Calculated properties

Calculations on La<sub>4</sub>AuAg<sub>2</sub>In in R-3m with GGA-PBEsol yield a density of electronic states g(E) within roughly 0.4 eV on either side of the Fermi level of 0.945 states/eV per atom.